Calculated properties

| crystal | symmetry | system | method | theoretical direct band gap [eV] |
|---|---|---|---|---|
| LiGaMo2O8 | P-1 | -2.4% biaxial strain in the (010) plane | LDA | 3.290 |